First-principles data

Within r2SCAN, PdPt5B3 (space group C2/m) is found to have a ratio of absorption cross-section to particle volume for a small sphere suspended in water at wavelengths of 400 to 700 nm of 16 μm²/μm³ and a ratio of absorption cross-section to particle volume for a small sphere suspended in water at wavelengths of 700 to 1350 nm of 7.2 μm²/μm³.

Within r2SCAN, Sc6CuAg5 (space group Immm) is found to have an imaginary part of the interband dielectric function at 3 eV of 8.0 and an imaginary part of the interband dielectric function at 5 eV of 6.2.

Within HSE06, Ba5Rh2O9 (space group P321) is found to have a size of the largest magnetic moment inside any rhodium atomic sphere of 0.66 Bohr magnetons and a size of the largest magnetic moment inside any oxygen atomic sphere of 0.11 Bohr magnetons.

Within r²SCAN shifted to the HSE06 gap, ZnH2S2O8 (space group P21/c) is found to have a refractive index at 589 nm at 8° to the c axis of 1.58, a b-axis refractive index at 589 nm of 1.61 and a n (λ = 589 nm, E nearly ⊥ bc) of 1.61.

Within r2SCAN, MgSr6Te8O22 (space group P1) is found to have a ΔE_hull of 94 meV/atom, a cohesive energy (E_coh) of 4.45 eV per atom, a volumetric mass density of 4.91 g/cm^3 and a formation energy E_f calculated with spin–orbit coupling (SOC) of -1.920 eV per atom.

Within r2SCAN, the hafnium zirconium niobium nitride Hf3Zr3NbN8 (space group R-3m) is found to have an intraband plasma frequency of 4.77 eV, an rms Fermi velocity ⟨v_F²⟩^(1/2) of 6.02 ×10⁵ m/s, a ρλ of 14.2 ×10⁻¹⁶ Ω m², a plasma frequency along the direction where it is lowest of 4.70 eV, a maximum plasma frequency of 4.91 eV and a resistivity–mean free path product along the best axis of 13.7 ×10⁻¹⁶ Ω m².

La2ZnAl3 (space group P63/mmc) was studied in r2SCAN, where its intraband plasma frequency equals 3.41 eV, its rms Fermi velocity ⟨v_F²⟩^(1/2) equals 4.97 ×10⁵ m/s, its ρλ equals 22.0 ×10⁻¹⁶ Ω m², its plasma frequency along the direction where it is lowest equals 2.98 eV, its maximum plasma frequency equals 4.14 eV and its resistivity–mean free path product along the best axis equals 15.0 ×10⁻¹⁶ Ω m².

Within r2SCAN, Sc6SbO12 (space group R-3) is found to have a mean Bader effective charge QB of Sc of 2.12 e, a mean Bader effective charge QB of Sb of 3.09 e and a mean Bader effective charge QB of O of -1.32 e.

the barium lanthanum iridium germanide BaLaIr4Ge4 (space group P4/mmm) was studied in r2SCAN, where its mean Bader effective charge QB of Ba equals 1.28 e, its mean Bader effective charge QB of La equals 1.63 e, its mean Bader effective charge QB of Ir equals -0.82 e and its mean Bader effective charge QB of Ge equals 0.09 e.

Within r²SCAN+rVV10, Ga2Te2Se (space group Cc) is found to have a ΔE_hull of 35 meV/atom, a cohesive energy (E_coh) of 3.21 eV per atom, a volumetric mass density of 5.48 g/cm^3 and a formation energy E_f calculated with spin–orbit coupling (SOC) of -0.451 eV per atom.

the niobium iron ruthenium antimonide Nb2FeRuSb2 (space group Pm) was studied in HSE06, where its computed energy band gap equals 1.02 eV.

Within r²SCAN+rVV10, the rubidium zirconium selenide Rb3ZrSe3 (space group C2/m) is found to have an electron band mass of 0.50 m0.

the indium titanium tantalum selenide In2TiTa2Se6 (space group C2/m) was studied in r²SCAN+rVV10, where its number of electrons in occupied 5s states per In atom equals 1.5, its In 5s-band center vs. EF (occupied states) equals -4.55 eV, its number of electrons in occupied 5p states per In atom equals 1.4, its number of electrons in occupied 3d states per Ti atom equals 2.7, its Ti 3d-band center vs. EF (occupied states) equals -2.75 eV and its number of electrons in occupied 5d states per Ta atom equals 3.9.

Within r2SCAN, shandite Tl2Rh3S2 is found to have a D(EF) of 0.58 per eV per atom.

Within r2SCAN, the strontium nickel germanide SrNi5Ge3 (space group Cmcm) is found to have a L* (CIELAB colour) of 79, an a* of 2, a b* of 4 and a C*ab of 5.

Within r2SCAN, LaPdAl3 intermetallic (space group I-4m2) is found to have an ε1 at 633 nm of 2.5 and an imaginary relative permittivity (2nk) at 633 nm of 17.

the scandium ruthenium silicide ScRu2Si (space group P4/mmm) was studied in r2SCAN, where its ratio of absorption cross-section to particle volume for a small sphere suspended in water at wavelengths of 400 to 700 nm equals 10 μm²/μm³ and its ratio of absorption cross-section to particle volume for a small sphere suspended in water at wavelengths of 700 to 1350 nm equals 9.5 μm²/μm³.

the magnesium nickel boride Mg2Ni6B (space group Fm-3m) was studied in r2SCAN, where its ratio of absorption cross-section to particle volume for a small sphere suspended in water at wavelengths of 400 to 700 nm equals 23 μm²/μm³ and its ratio of absorption cross-section to particle volume for a small sphere suspended in water at wavelengths of 700 to 1350 nm equals 3.9 μm²/μm³.

V5Ru2Rh intermetallic (space group I4/mmm) was studied in r2SCAN, where its unscreened intraband plasma energy equals 4.26 eV, its lowest bulk plasmon energy equals 10.55 eV, its solar absorptance αs (opaque) equals 36 %, its visible light transmittance of a 10 nm film equals 12 %, its spectral extent of optical hyperbolicity equals 0.00 eV and its interband ε2 averaged over 800–2500 nm equals 53.

CrFe2Ni intermetallic (space group I-4m2) was studied in r2SCAN, where its D(EF) equals 0.66 per eV per atom.

Within r2SCAN, Sr4AuIn3 intermetallic (space group P4/mmm) is found to have a mean Bader effective charge QB of Sr of 1.29 e, a mean Bader effective charge QB of Au of -1.46 e and a mean Bader effective charge QB of In of -1.24 e.

Within r2SCAN, TiCuB (space group Cmcm) is found to have a mean Bader basin volume V_Bader of Ti of 9.0 Å3, a mean Bader basin volume V_Bader of Cu of 13.7 Å3 and a mean Bader basin volume V_Bader of B of 9.7 Å3.

Within r²SCAN+rVV10, C14H12N2O5S (space group P21) is found to have a number of electrons in occupied 2p states per N atom of 2.9, an occupied N 2p band center relative to the valence band maximum of -6.07 eV, a number of electrons in occupied 3p states per S atom of 1.6 and an occupied S 3p band center relative to the valence band maximum of -7.24 eV.

Within r²SCAN+rVV10, the sodium lithium niobium chloride NaLiNbCl6 (space group P-31c) is found to have an electron band mass of 4.30 m0.

Within r²SCAN+U+rVV10, CuRe2O8 (space group P-1) is found to have a shortest Re–O bond length of 1.70 Å and a shortest Cu–O bond length of 1.94 Å.

KCaBiCl6 (space group P-31c) was studied in r²SCAN+rVV10 shifted to the HSE06 gap, where its index of refraction at 589 nm for light polarized perpendicular to the c-axis equals 1.85 and its refractive index at 589 nm for light polarized along c equals 1.82.

the lutetium nickel carbide Lu4Ni13C4 (space group Cmmm) was studied in r2SCAN, where its D(EF) equals 0.47 per eV per atom.

AuSe4S2Cl2 (space group P-1) was studied in r²SCAN+rVV10, where its electron band mass equals 3.30 m0.

the barium zinc fluoride BaZn2F7 (space group Cmmm) was studied in r2SCAN, where its shortest Zn–F bond length equals 1.96 Å and its shortest Ba–F bond length equals 2.72 Å.

HfRhIrGa intermetallic (space group I-4m2) was studied in r2SCAN, where its unscreened intraband plasma energy equals 5.26 eV, its lowest principal unscreened plasma frequency equals 2.07 eV, its lowest bulk plasmon energy equals 15.56 eV, its solar absorptance αs (opaque) equals 44 %, its visible light transmittance of a 10 nm film equals 22 % and its spectral extent of optical hyperbolicity equals 1.36 eV.

Within r2SCAN, the sodium aluminum sulfide Na3AlS3 (space group P21/c) is found to have a mean Bader basin volume V_Bader of Na of 10.0 Å3, a mean Bader basin volume V_Bader of Al of 5.1 Å3 and a mean Bader basin volume V_Bader of S of 39.7 Å3.

ZnC2O4·2H2O (space group C2/c) was studied in HSE06, where its computed energy band gap equals 5.06 eV.